{"formula": "LiCa2InGe2", "sg": "No. 62", "case": "(001) surface plane, top layer LiCaGe, then In", "xc": "r2SCAN meta-GGA", "isotropic part of the surface stress tensor (positive for tension) [N/m]": 0.0}
{"formula": "NbNiGe", "sg": "No. 62", "case": "(210) surface plane, top layer Ge, then Nb", "xc": "r2SCAN meta-GGA", "isotropic part of the surface stress tensor (positive for tension) [N/m]": 3.1}
{"formula": "AgGaTe2", "sg": "No. 115", "case": "(001) surface plane, top layer a half layer of Ag, then Te", "xc": "r2SCAN+rVV10", "isotropic part of the surface stress tensor (positive for tension) [N/m]": -0.1}
{"formula": "K6MgO4", "sg": "No. 186", "case": "(10-10) surface plane, top layer K, then 2 K", "xc": "r2SCAN meta-GGA", "remark": "The ionisation energy lies outside the usual range, so it may be wrong", "isotropic part of the surface stress tensor (positive for tension) [N/m]": 0.2}
{"formula": "SrAg2Si2", "sg": "No. 139", "case": "(001) surface plane, top layer a half layer of Ag, then Si", "xc": "r2SCAN meta-GGA", "isotropic part of the surface stress tensor (positive for tension) [N/m]": -0.4}
{"formula": "Zr2SnC MAX phase", "sg": "P63/mmc", "case": "(10-10) surface, ending in Sn (out of Zr2Sn) over 2 Zr (out of Zr2Sn) and 2 C", "xc": "r2SCAN meta-GGA", "isotropic part of the surface stress tensor (positive for tension) [N/m]": 1.6}
{"formula": "B2 ScPt", "sg": "No. 221", "case": "(100) surface plane, top layer a half layer of Pt, then Sc", "xc": "r2SCAN meta-GGA", "isotropic part of the surface stress tensor (positive for tension) [N/m]": 1.4}
{"formula": "ordered HgSe0.75S0.25", "sg": "No. 31", "case": "(010) surface plane, top layer Hg2SeS, then Hg2Se2", "xc": "r2SCAN+rVV10", "isotropic part of the surface stress tensor (positive for tension) [N/m]": 0.2}
{"formula": "MgCuAs", "sg": "P4/nmm", "case": "(100) surface, ending in MgCuAs over MgCuAs", "xc": "r2SCAN meta-GGA", "isotropic part of the surface stress tensor (positive for tension) [N/m]": 0.5}
{"formula": "ramsdellite TiO2", "sg": "No. 62", "case": "(001) surface plane, top layer O, then O and Ti", "xc": "r2SCAN meta-GGA", "isotropic part of the surface stress tensor (positive for tension) [N/m]": -0.5}
{"formula": "YPS", "sg": "No. 62", "case": "(100) surface plane, top layer P, then YS", "xc": "r2SCAN meta-GGA", "isotropic part of the surface stress tensor (positive for tension) [N/m]": 0.9}
{"formula": "Pd5TlAs", "sg": "No. 123", "case": "(100) surface plane, top layer a half layer of Pd2Tl, then Pd3As", "xc": "r2SCAN meta-GGA", "isotropic part of the surface stress tensor (positive for tension) [N/m]": 1.1}
{"formula": "Cu3Si", "sg": "No. 221", "case": "(110) surface plane, top layer a half layer of Cu, then CuSi", "xc": "r2SCAN meta-GGA", "isotropic part of the surface stress tensor (positive for tension) [N/m]": 2.1}
{"formula": "NiPtF2", "sg": "No. 166", "case": "(01-111) surface plane, top layer a half layer of Pt, then F", "xc": "r2SCAN+rVV10", "isotropic part of the surface stress tensor (positive for tension) [N/m]": -1.0}
{"formula": "AuCu3-type UIn3", "case": "(110) surface plane, top layer a half layer of In, then UIn", "xc": "r2SCAN meta-GGA", "isotropic part of the surface stress tensor (positive for tension) [N/m]": 0.1}
{"formula": "C2H8Br3CuNO", "sg": "P-1", "case": "(011) surface, ending in 2 H over 2 H and C", "xc": "r2SCAN+rVV10", "isotropic part of the surface stress tensor (positive for tension) [N/m]": 0.2}
{"formula": "beta-SbO2", "sg": "C2/c", "case": "(100) surface, ending in half a plane of Sb over O", "xc": "r2SCAN meta-GGA", "isotropic part of the surface stress tensor (positive for tension) [N/m]": -1.6}
{"formula": "TaNiGa", "sg": "No. 216", "case": "(110) surface plane, top layer TaNiGa, then TaNiGa", "xc": "r2SCAN meta-GGA", "isotropic part of the surface stress tensor (positive for tension) [N/m]": 1.1}
{"formula": "YPdPtSi2", "sg": "No. 129", "case": "(112) surface plane, top layer PtSi, then Y2Pd2Si2", "xc": "r2SCAN meta-GGA", "isotropic part of the surface stress tensor (positive for tension) [N/m]": 1.8}
{"formula": "TbSb", "sg": "No. 225", "case": "(100) surface plane, top layer TbSb, then TbSb", "xc": "r2SCAN+rVV10", "isotropic part of the surface stress tensor (positive for tension) [N/m]": 1.1}
{"formula": "DyZn12", "sg": "No. 139", "case": "(110) surface plane, top layer a half layer of Zn, then 2 Zn and 2 Zn", "xc": "r2SCAN meta-GGA", "isotropic part of the surface stress tensor (positive for tension) [N/m]": 2.0}
{"formula": "Sc5AsSe4", "sg": "No. 71", "case": "(011) surface plane, top layer a half layer of Sc, then Se, Sc, Se, Sc and As", "xc": "r2SCAN meta-GGA", "isotropic part of the surface stress tensor (positive for tension) [N/m]": 0.8}
{"formula": "K2NiF4-type Ba2RuO4", "sg": "No. 139", "case": "(110) surface plane, top layer a half layer of O, then Ba2RuO2", "xc": "r2SCAN meta-GGA", "isotropic part of the surface stress tensor (positive for tension) [N/m]": 0.4}
{"formula": "ErZnAl", "sg": "P63/mmc", "case": "(10-10) surface, ending in half a plane of Er over ZnAl", "xc": "r2SCAN meta-GGA", "isotropic part of the surface stress tensor (positive for tension) [N/m]": 1.1}
{"formula": "AuRhS2", "sg": "No. 166", "case": "(01-12) surface plane, top layer S, then AuRh", "xc": "r2SCAN meta-GGA", "isotropic part of the surface stress tensor (positive for tension) [N/m]": 0.2}
{"formula": "melilite-type Ba2FeGe2O7", "case": "(101) surface plane, top layer O, then Ba, 2 O, Ge and FeO", "xc": "r2SCAN+U", "isotropic part of the surface stress tensor (positive for tension) [N/m]": 0.3}
{"formula": "BaTi2O5", "sg": "No. 12", "case": "(001) surface plane, top layer a half layer of Ba, then O", "xc": "r2SCAN meta-GGA", "isotropic part of the surface stress tensor (positive for tension) [N/m]": 0.7}
{"formula": "K3Ta2AsS11", "sg": "Cc", "case": "(010) surface, ending in half a plane of K over S, half a plane of K and S", "xc": "r2SCAN meta-GGA", "isotropic part of the surface stress tensor (positive for tension) [N/m]": 0.0}
{"formula": "wurtz-stannite Ag2CdSiS4", "case": "(120) surface plane, top layer Ag, then S, Cd (out of CdS), S (out of CdS) and S", "xc": "r2SCAN meta-GGA", "isotropic part of the surface stress tensor (positive for tension) [N/m]": 0.1}
{"formula": "chalcopyrite ZnGeAs2", "case": "(001) surface plane, top layer a half layer of As, then ZnGe", "xc": "r2SCAN meta-GGA", "isotropic part of the surface stress tensor (positive for tension) [N/m]": 0.9}
{"formula": "ScPd5S", "sg": "No. 123", "case": "(101) surface plane, top layer a half layer of Pd, then Pd and Pd", "xc": "r2SCAN meta-GGA", "isotropic part of the surface stress tensor (positive for tension) [N/m]": 0.5}
{"formula": "Ba2CaPt7B2", "sg": "No. 166", "case": "(10-11) surface plane, top layer a half layer of Ca, then Pt", "xc": "r2SCAN meta-GGA", "isotropic part of the surface stress tensor (positive for tension) [N/m]": 2.4}